Calculated properties

When Y2IrNi in Amm2 is calculated with PBEsol, the heat of formation is -0.60 eV/atom. We ran HSE06 on a (0 1 0)-oriented Ag$_{3}$BiTe$_{4}$ surface in Pmn2$_{1}$, orthorhombic (15.5 Å film) and found that its calculated band gap E$_{g}$ is 0.00 eV. When a (0 1 0)-oriented AuAg$_{3}$ surface in C2/m, monoclinic (4.3 Å film) is calculated with HSE06, the average DOS within approximately ±0.2 eV of the Fermi level is 0.234 states/eV per atom. We ran TM on a (1 1 0)-oriented CaPtP surface in Pmc2$_{1}$, orthorhombic (11.5 Å film) and found that its EA is 3.50 eV. When Sb substituting for Cd in Cd2ZnO3 in Imm2 (1 in 10) is calculated with r²SCAN, the substitution energy E$_{sub}$ is 0.86 eV. We ran PBEsol on a (0001)-oriented YPt$_{2}$Pd$_{3}$ surface in R$\bar{3}$m, rhombohedral (7.0 Å film) (remark: doubtful) and found that its average DOS within approximately ±0.2 eV of the Fermi level is 1.035 states/eV per atom. We ran PBEsol on L21 Ag2ErIn(110) surface (9.7 Å thick film) and found that its mean NN distance is 2.923 angstrom, its z$_{max}$ − z$_{min}$ of the slab's atomic positions is 7.890 angstrom and its shortest nearest-neighbor distance is 2.892 angstrom. When the point defect V$_{Y}^{0}$ (next to 6 Se) in Y$_{2}$Tl$_{2}$SSe$_{3}$ in P3m1, trigonal (32-atom cell, from the pure elements) is calculated with r²SCAN, the E$_{form}$ is 8.01 eV. When Sc substituting for Ge in alpha-cristobalite GeO2 in P41212 (1 in 8) is calculated with mBJ, the net spin magnetisation per cell is 1 μB and the largest single-site spin moment (m$_{max}$) is 0.498 μB. When InSnI$_{3}$ in C2/m, monoclinic is calculated with r²SCAN, the heat of formation is -0.66 eV/atom. We ran LAK on Ga$_{2}$SSe$_{2}$ in Cm, monoclinic and found that its volume per atom is 25.3 Å^3/atom. When the point defect La$_{Zr}^{0}$ in La$_{2}$ZrTiO$_{7}$ in Imma, orthorhombic (44-atom cell) is calculated with HSE06, the calculated largest gap near E$_{F}$ is 3.871 eV, the net spin magnetisation per cell is 1 μB and the largest single-site spin moment (m$_{max}$) is 0.250 μB. When the point defect V$_{Rb}^{0}$ in Rb$_{2}$AgAuH$_{6}$ in I4/mmm, tetragonal (40-atom cell, from the pure elements) is calculated with LDA (remark: doubtful: it includes the strain energy of another functional's geometry), the E$_{form}$ is 3.51 eV. We ran PBEsol on a (1 0 0)-oriented InCrO$_{3}$ surface in Pnma, orthorhombic (5.4 Å film) (remark: not the ground state) and found that its specific surface energy is 1.42 J/m^2. We ran r²SCAN on the point defect Cu$_{Co}$ in W$_{2}$RhCo in I4/mmm, tetragonal (1 in 8) and found that its average DOS within approximately ±0.4 eV of the Fermi level is 0.560 states/eV per atom. When the point defect V$_{Y}^{0}$ (12-fold site) in Y$_{5}$Zn$_{2}$Bi in I4/mcm, tetragonal (32-atom cell) is calculated with r²SCAN, the average outward relaxation of the first-neighbor shell around the defect is -0.042 angstrom and the largest host-atom relaxation distance is 0.298 angstrom. When the point defect Se$_{i}^{0}$ in CdHg$_{3}$SeTe$_{3}$ in Amm2, orthorhombic (32-atom cell, from the pure elements) is calculated with PBEsol, the E$_{form}$ is 1.10 eV. We ran r²SCAN on a neutral C vacancy (site 3 of 6) in Si2C3 in Cm (50-atom cell) (remark: doubtful: the result may have an error that comes from the set-up or the analysis) and found that its average outward relaxation of the first-neighbor shell around the defect is 0.325 angstrom. We ran r²SCAN on the point defect Ag$_{Ti}$ in tetragonal SrTiO$_{3}$ in I4/mcm, tetragonal (1 in 8) (remark: doubtful) and found that its net spin magnetisation per cell is 0.111 μB and its largest single-site spin moment (m$_{max}$) is 0.044 μB. We ran HISS on an atomically thin sheet of TaSn$_{3}$S$_{6}$Se$_{2}$ in Pm, monoclinic (2 layers) and found that its calculated band gap E$_{g}$ is 0.00 eV. We ran SevenNet-0 (machine-learned potential) on Mg$_{4}$Rh$_{3}$Cu in I4/mmm, tetragonal and found that its heat of formation is -0.42 eV/atom. We ran PET-OMat-S+D3(BJ) (machine-learned potential) on Y$_{4}$Zn$_{2}$SnSiN$_{8}$ in Cm, monoclinic (remark: doubtful: the cell and its end members may not have kept one structure) and found that its formation energy referenced to the Pm phases of Y$_{2}$ZnSnN$_{4}$ and Y$_{2}$ZnSiN$_{4}$ is -5.215 meV atom⁻¹. When MgYSn2 in I4/mmm is calculated with MACE-MPA-0 (machine-learned potential), the second-order elastic constant C$_{44}$ is 7.14 GPa and the Poisson's ratio (Hill) is 0.389. We ran PET-OMAD-S (machine-learned potential) on TlInCuCl2Br2 in Cmcm and found that its heat of formation is -0.71 eV/atom.